Ba4TlCdSn2 in R-3m by SevenNet-0 (machine-learned potential) => GH 5.28 GPa, modulus of elasticity (Hill average) 14.54 GPa, elastic stiffness coefficient c11 30.25 GPa, elastic stiffness coefficient c12 15.65 GPa, elastic stiffness coefficient c13 13.01 GPa, elastic stiffness coefficient c33 33.01 GPa
MnNi2 in P-3m1 by DFT-PBE => density of states N(E) averaged over approximately EF ± 0.2 eV 1.778 states/eV per atom, mean Fermi speed 2.477 10⁵ m/s, GH 105.3 GPa, modulus of elasticity (Hill average) 276.4 GPa, elastic stiffness coefficient c11 418.5 GPa, elastic stiffness coefficient c12 197.7 GPa
CuPt-ordered In0.5Ga0.5Sb, under biaxial strain of -2% in the (0001) plane by PET-OMat-S (machine-learned potential) (remark: without LO-TO splitting) => ω_max(Γ) 198 1/cm
Mn2Ir4HgGe in R-3m by DFT-r2SCAN => density of states N(E) averaged over approximately EF ± 0.2 eV 0.494 states/eV per atom, degree of spin polarisation around EF 67.78 %, maximum spin magnetic moment on a single atom 3.783 Bohr magnetons
V3CrO8 in Cmmm by revPBE => magnetic moment per atom 0.42 μB/atom
Co2NF in P-4m2, at 5 GPa by DFT-PBEsol => average volume per atom 9.7 Å3/atom
ordered PtGe0.5Si0.5 in Pmc2_1, uniaxial strain ε = -1.5% along [010] by DFT-PBE => average volume per atom 16.1 Å3/atom
LaSO in Cmce, uniaxial strain ε = +0.75% along [100] by DFT-r2SCAN => minimum optical phonon frequency ω_min at the Γ point (imaginary modes negative) 103.4 1/cm